Within r2SCAN meta-GGA, Be5Ge2Si3N10 (space group C222) is found to have a modulus of rigidity of 178 GPa and an elastic modulus (E) of 426 GPa. Within r²SCAN+rVV10, SrLaYScO5Cl (space group P4/nmm, no. 129) is found to have a modulus of rigidity of 53 GPa and an elastic modulus (E) of 137 GPa. Within r²SCAN+rVV10, IrPO4 (space group Cmcm, no. 63) is found to have a modulus of rigidity of 76 GPa and an elastic modulus (E) of 196 GPa. Within r2SCAN meta-GGA, Sc2HfTiIr4 (space group Immm) is found to have a modulus of rigidity of 88 GPa and an elastic modulus (E) of 230 GPa. Within r2SCAN meta-GGA, Cs16Rb8La8H4OF42 (space group P1, no. 1) is found to have a modulus of rigidity of 8 GPa and an elastic modulus (E) of 23 GPa. Within r2SCAN meta-GGA, Ni3GeSi5 (space group Cmce, no. 64) is found to have a modulus of rigidity of 66 GPa and an elastic modulus (E) of 173 GPa. Ag12Ti5SnS18 (space group P1) was studied in r²SCAN+rVV10, where its modulus of rigidity equals 20 GPa and its elastic modulus (E) equals 54 GPa. Within r2SCAN meta-GGA, D024 HfPt3 (space group P63/mmc) is found to have a modulus of rigidity of 114 GPa and an elastic modulus (E) of 296 GPa. the yttrium bismuth oxide Y3BiO3 (space group C2/m, no. 12) was studied in DFT (PBEsol), where its modulus of rigidity equals 47 GPa and its elastic modulus (E) equals 122 GPa. Within r2SCAN meta-GGA, Li2GaRhTi2O8 (space group Cmc2_1, no. 36) is found to have a modulus of rigidity of 84 GPa and an elastic modulus (E) of 215 GPa. Within r²SCAN+D4, (CH4)(S8) (space group P4/n, no. 85) is found to have a modulus of rigidity of 5 GPa and an elastic modulus (E) of 13 GPa. Within r2SCAN meta-GGA, K2Cu2HfTe4 (space group C2/m) is found to have a modulus of rigidity of 19 GPa and an elastic modulus (E) of 47 GPa.